| crystal | space group | case | theory | remark | result |
|---|---|---|---|---|---|
| rock-salt NTi | - | - | WC | - | density of states within about 0.2 eV of the Fermi level 0.421 states/eV per atom; mean Fermi velocity 7.098 10⁵ m/s |
| Co3Au | Pm-3m | - | EAM (force field) | - | lowest optical phonon at the zone centre (negative if imaginary) 137.1 cm⁻¹ |
| tetragonal As4In5P (1 0 0) surface | I-4 | 19.1 Å thick | PBEsol | - | electron affinity 3.9 eV |
| BiSbSeTe2 | - | neutral Sb on the Bi site (next to 3 Se and 3 Te) in a sheet, cell size N_atoms = 20 | PBEsol | doubtful | electron affinity 5.0 eV |
| MnCuSb | F-43m | Sn substituting for Sb, 1 in 8 | PBEsol | not the ground state | lattice constant a 5.970 Å; mean distance from the doped site to its 4 nearest neighbours 2.592 Å; change in volume per atom -0.166 % |
| trigonal Al2N3Y | P-3m1 | Ti on the Al site, 1 out of 8 | WC | doubtful: it includes the strain energy of another functional's geometry | substitution energy -1.1 eV |
| monoclinic Al2As3Ga | Cc | - | PBEsol+D3(BJ) | doubtful: it includes the strain energy of another functional's geometry | formation energy -0.3 eV/atom |
| trigonal AlGa2N4Sc | P3m1 | neutral Al on the Ga site (site 1 of 2), 32-atom supercell, referenced to the pure elements | PBEsol | doubtful: it includes the strain energy of another functional's geometry | formation energy -1.7 eV |
| orthorhombic Fe3Ge2W3 | Pmmm | - | rSCAN | doubtful: it includes the strain energy of another functional's geometry | formation energy 0.2 eV/atom |
| monoclinic AsGa4PSb2 (0 1 0) surface | Cm | 6.2 Å thick | PET-OMat-S (machine-learned potential) | - | surface energy 0.5 J/m2 |
| PbSnI6 | R3 | - | MACE-MPA-0+D3(BJ) (machine-learned potential) | - | lowest optical phonon at the zone centre (negative if imaginary) 28.71 cm⁻¹ |
| tetragonal AlCoNiTi | P4mm | W on the Ti site, 12.5% W doping | PBE | - | density of states within about 0.4 eV of the Fermi level 0.856 states/eV per atom |
| triclinic GeSi | P1 | - | LAK | doubtful: it includes the strain energy of another functional's geometry | energy of mixing from Ge and Si in the R-3 structure 37.20 meV/atom |
| cubic O6SnSr2Zr | Fm-3m | - | PBE | - | shear modulus (Hill average) 87.42 GPa; Young's modulus (Hill average) 218.1 GPa; elastic constant C11 287.2 GPa; elastic constant C12 72.41 GPa; elastic constant C44 76.16 GPa; Poisson's ratio (Hill average) 0.248 |
| monoclinic CNa2O3 | - | B on the C site, 25% B doping | PBE | - | net spin moment of the cell 0.974 μB; largest spin moment on one atom 0.272 μB |
| Zr2Pt2GeSi | R3m | - | PET-OMat-S+D3(BJ) (machine-learned potential) | - | formation energy -1.0 eV/atom |